DFT results

formula; space group; system; functional; remark; top optical phonon [cm-1]
rhombohedral Pb4GeSe4Te; R3m; -; PET-OMAD-S (machine-learned potential); without LO-TO splitting; 161
monoclinic Na2SiN2; C2/m; -; GGA-PBEsol; without LO-TO splitting; 1238
cubic Sc2PdZn; Fm-3m; -; r²SCAN; "doubtful: differences from other cells or methods may come from unequal k-meshes, smearings or other settings; without LO-TO splitting"; 231
rhombohedral Ca2LaTaO6; R-3; -; SOGGA; without LO-TO splitting; 757
tetragonal CaNi2AlGa; I-4m2; -; MACE-MPA-0 (machine-learned potential); without LO-TO splitting; 244
Rb2CdSi; Cmcm; -; SevenNet-l3i5 (machine-learned potential); without LO-TO splitting; 280
USi3; Pm-3m; +1.5% biaxial strain in the (001) plane; GGA-PBEsol; without LO-TO splitting; 322
B1 YN; -; -; GGA-PBEsol; without LO-TO splitting; 191
tetragonal TaRhAl5; P4/mmm; -; SOGGA; without LO-TO splitting; 371
tetragonal Fe5Pt4Co; P4/mmm; -; GGA-PBEsol; without LO-TO splitting; 266
trigonal Ti9Cd3CN2; P-3m1; -; MACE-MPA-0 (machine-learned potential); without LO-TO splitting; 526
rhombohedral Mn2Fe3Pd3; R-3m; -; PET-OMat-S (machine-learned potential); "not the ground state; without LO-TO splitting"; 258
cubic Pb3MgO; Pm-3m; -; HSEsol+SOC; without LO-TO splitting; 106
trigonal Ta2TiGe3C6; P3m1; -; PET-MAD-S 1.6 (machine-learned potential); without LO-TO splitting; 757
Ti5Ni2Si2Ge2; P3m1; -; PET-OMat-S (machine-learned potential); without LO-TO splitting; 349
tetragonal TlCuSe; P4/nmm; -; BEEF-vdW; without LO-TO splitting; 145